DFT results

Ti3WN6 (P2/m, monoclinic), without spin polarization / r2SCAN / theoretical density 5.81 g cm⁻³ / cohesive energy 6.30 eV per atom / density of states at the Fermi level 0.227 per eV per atom
KFeO2 (Pnnm, orthorhombic) / r2SCAN+U / theoretical density 2.41 g cm⁻³
MnAl4 (Cmcm, orthorhombic) / r2SCAN / theoretical density 3.66 g cm⁻³ / energy relative to competing phases 35 meV per atom / cohesive energy 3.67 eV per atom / density of states at the Fermi level 0.32 per eV per atom; vs experiment: MnAl4 (phase not stated): density = 3.624 g/cm³ (X-ray)
BaTi4Cu2 (P63/mmc) / r2SCAN / theoretical density 4.88 g cm⁻³ / energy relative to competing phases 256 meV per atom / cohesive energy 3.92 eV per atom / density of states at the Fermi level 0.84 per eV per atom
CuCo2Se3 (Pnma, orthorhombic) / r2SCAN+rVV10 / theoretical density 5.78 g cm⁻³ / energy relative to competing phases 120 meV per atom / cohesive energy 3.91 eV per atom / density of states at the Fermi level 0.52 per eV per atom
GeIr2O7 (C2/c, monoclinic) / r2SCAN / theoretical density 9.28 g cm⁻³ / energy relative to competing phases 58 meV per atom / cohesive energy 4.86 eV per atom / density of states at the Fermi level 0.20 per eV per atom
SrZnTe2 (Pnma, orthorhombic) / r2SCAN / theoretical density 4.98 g cm⁻³ / energy relative to competing phases 181 meV per atom / cohesive energy 3.08 eV per atom
TiSn2As4 (I-4, tetragonal) / r2SCAN+rVV10 / theoretical density 5.26 g cm⁻³ / energy relative to competing phases 273 meV per atom / cohesive energy 3.54 eV per atom
NiP2Se7 (C2, monoclinic) / r2SCAN / theoretical density 4.01 g cm⁻³ / energy relative to competing phases 71 meV per atom / cohesive energy 3.01 eV per atom
Ba2PdMoTe4 (P1, triclinic), without spin polarization / r2SCAN / theoretical density 5.92 g cm⁻³ / cohesive energy 4.01 eV per atom / density of states at the Fermi level 0.13 per eV per atom
VWSn2 (P-3m1, trigonal) / r2SCAN / theoretical density 8.17 g cm⁻³ / energy relative to competing phases 90 meV per atom / cohesive energy 4.77 eV per atom / density of states at the Fermi level 0.43 per eV per atom
KNiAl2(PO4)3·2H2O (C2/c, monoclinic) / r2SCAN+U / theoretical density 2.88 g cm⁻³ / energy relative to competing phases -4 meV per atom; vs experiment: KNi(H2O)2Al2(PO4)3 (monoclinic): density = 2.865 g/cm³ (single crystal, calculated from X-ray cell)
ScNbOSe3 (R-3m, rhombohedral) / r2SCAN+rVV10 / theoretical density 5.72 g cm⁻³ / energy relative to competing phases 212 meV per atom / cohesive energy 5.33 eV per atom / density of states at the Fermi level 0.23 per eV per atom
AuNbSbTe4 (P2_1/c, monoclinic) / r2SCAN+rVV10 / theoretical density 7.57 g cm⁻³ / energy relative to competing phases 50 meV per atom / cohesive energy 3.60 eV per atom / density of states at the Fermi level 0.31 per eV per atom
Ta2PtSn3 (P-3m1, trigonal) / r2SCAN / theoretical density 10.30 g cm⁻³ / energy relative to competing phases 89 meV per atom / cohesive energy 5.43 eV per atom / density of states at the Fermi level 0.35 per eV per atom
Ti2VO6 (P2_1/c, monoclinic) / r2SCAN+U / theoretical density 4.41 g cm⁻³ / energy relative to competing phases 18 meV per atom
TaC2O6 (P1, triclinic) / r2SCAN+rVV10 / theoretical density 4.30 g cm⁻³ / energy relative to competing phases 79 meV per atom / cohesive energy 6.49 eV per atom
AgAsSe3 (P21) / r2SCAN+rVV10 / theoretical density 5.13 g cm⁻³ / energy relative to competing phases 47 meV per atom / cohesive energy 2.94 eV per atom
In2SnO4 (P-3, trigonal) / r2SCAN+rVV10 / theoretical density 6.85 g cm⁻³ / energy relative to competing phases 78 meV per atom / cohesive energy 4.58 eV per atom / density of states at the Fermi level 0.07 per eV per atom
GeWO5 (P-1) / r2SCAN+rVV10 / theoretical density 7.57 g cm⁻³ / energy relative to competing phases 48 meV per atom / cohesive energy 5.92 eV per atom
NiCu2GeP4 (P1, triclinic) / r2SCAN+rVV10 / theoretical density 5.13 g cm⁻³ / energy relative to competing phases 53 meV per atom / cohesive energy 4.12 eV per atom / density of states at the Fermi level 0.20 per eV per atom
ordered CdTe0.8Se0.2 (P3m1, trigonal) / r2SCAN+rVV10 / theoretical density 5.74 g cm⁻³ / energy relative to competing phases 14 meV per atom / cohesive energy 2.48 eV per atom
SeO (P2_1, monoclinic) / r2SCAN+rVV10 / theoretical density 4.43 g cm⁻³ / energy relative to competing phases 28 meV per atom / cohesive energy 3.31 eV per atom
Ti2TaS5 (P-1, triclinic) / r2SCAN+rVV10 / theoretical density 4.97 g cm⁻³ / energy relative to competing phases 49 meV per atom / cohesive energy 5.66 eV per atom / density of states at the Fermi level 0.46 per eV per atom